SnGeTe3 [P-31m, #162], point defect v_Sn⁰, 30-atom cell, from the pure elements by MS-PBEl (remark: doubtful: it includes the strain energy of another functional's geometry) -> defect formation enthalpy ΔH_f 1.5 eV
GdRu2B2 [Fddd, #70] by LDA+U -> electronic density of states near the Fermi level (within about 0.2 eV) 0.394 states/eV per atom, near-E_F spin polarization 0.88 %, maximum local spin moment 6.911 μ_B